{"compound": "tetragonal Cu2Ag2Co", "space_group": "I4/mmm, No. 139", "method": "PET-OMat-S (machine-learned potential)", "wavenumber of the lowest-lying optical phonon at the Brillouin zone centre (negative if imaginary) [cm-1]": 76.66}
{"compound": "monoclinic Ti2HfSi3", "space_group": "C2/c, No. 15", "method": "PBEsol", "wavenumber of the lowest-lying optical phonon at the Brillouin zone centre (negative if imaginary) [cm-1]": 120.3}
{"compound": "monoclinic Ti5TaO12", "space_group": "C2/m, No. 12", "method": "PET-OMat-S (machine-learned potential)", "wavenumber of the lowest-lying optical phonon at the Brillouin zone centre (negative if imaginary) [cm-1]": 65.01}
{"compound": "orthorhombic IrFe5", "space_group": "Cmmm, No. 65", "method": "MACE-MPA-0 (machine-learned potential)", "wavenumber of the lowest-lying optical phonon at the Brillouin zone centre (negative if imaginary) [cm-1]": 127.0}
{"compound": "orthorhombic RhSrBaH5", "space_group": "Imm2, No. 44", "method": "PBEsol", "wavenumber of the lowest-lying optical phonon at the Brillouin zone centre (negative if imaginary) [cm-1]": 101.2}
{"compound": "tetragonal PbCu2BeS4", "space_group": "I-42m, No. 121", "method": "SevenNet-0 (machine-learned potential)", "wavenumber of the lowest-lying optical phonon at the Brillouin zone centre (negative if imaginary) [cm-1]": 62.51}
{"compound": "CO2-III", "space_group": "Cmce, No. 64", "method": "rVV10", "wavenumber of the lowest-lying optical phonon at the Brillouin zone centre (negative if imaginary) [cm-1]": 56.43}
{"compound": "Co2Pt4Ni3", "space_group": "C2/m", "method": "PET-OMat-S (machine-learned potential)", "wavenumber of the lowest-lying optical phonon at the Brillouin zone centre (negative if imaginary) [cm-1]": 63.61}